Within r2SCAN, rhombohedral TiB31CN31 [R3m] is found to have a magnetization M of 0.0 μB/atom.